compound; system; theory; remark; result
bare (111)-oriented iridium surface; ordered monolayer of the amine C10H6F17N (R-NH2 → RNH2*, R = 1H,1H,2H,2H-perfluorodecyl), packing density 3.14 molecules/nm², 2 per supercell; rev-vdW-DF2; not checked against measurements; work function of the uncoated surface 5.79 eV
bare (111)-oriented copper surface; N atom (bonded to 2 H and N, and to Cu of the surface) of intact adsorbed tBuNHNH2, surface coverage 1.14 nm⁻²; RPBE ΔSCF on r2SCAN+rVV10 geometries; its lab check passed, but had no case like this; core-level N 1s binding energy (from the Fermi level, calibrated to one measured line) 400.80 eV
SiH3(NMe2) adsorbed on Si(111), with one F on each top Si atom; coverage 0.87 per nm², intact; r2SCAN+rVV10; "not checked against measurements; an idealized termination"; adsorption energy (negative if bound) -0.43 eV
reaction RuCp2* → Ru(cyclo[CCHCHCHCH])(Cp)* + H* on Ru(10-15) precovered with 11.8 H per nm²; lateral cell area: 1.69 nm²; harmonic transition-state theory on RPBE//rev-vdW-DF2; "an adsorbate's ring lies on the surface, and has nearly left its metal; may be too fast, as any rise to the separated fragments isn't counted; the reactant is unbound in this method, so this means little"; "log10 of the forward rate constant in s⁻¹ (200 °C) 8.6; log10 of the forward rate constant in s⁻¹ (300 °C) 9.4; log10 of the forward rate constant in s⁻¹ (400 °C) 10.0"
Ga adatom on a freestanding 2H-MoS2 monolayer; -; HSE06; such sites, shapes and spins missed their lab check; "height of the Ga atom above the sheet's outer atomic plane (charge 0) 1.96 Å; Bader charge of the Ga atom (charge 0) 0.70 e"
wurtzite-phase AlN(0001) layer between two nickel (001) contacts held at the same potential; 8-cation-plane slab, fcc Ni epitaxially strained to the slab, atomically abrupt contacts, no domain walls; LDA on r2SCAN+rVV10 geometries; "the same calculation in r2SCAN+rVV10 missed its lab check; the electrode is strained by up to 5.8%; includes any change in the interface's bonding"; change in the electron barrier on polarization switching (pointing away from the electrode minus toward it) -0.08 eV
amorphous In-Ga-Zn oxide (In:Ga:Zn = 5:1:3); O atom (bonded to 2 In and 2 Zn at 1.93 to 2.30 Å), defect-free, quenched sample 6; LAK on r2SCAN geometries; "such values missed their lab check; a learned potential made the glass"; quadrupole coupling C_Q of ¹⁷O 2.53 MHz
amorphous In-Ga-Zn oxide (In:Ga:Zn = 1:3:6); O atom (bonded to 2 Ga and 1 Zn at 1.83 to 1.88 Å), defect-free, quenched sample 5; LAK on r2SCAN geometries; "such values missed their lab check; a learned potential made the glass"; quadrupole coupling C_Q of ¹⁷O 4.94 MHz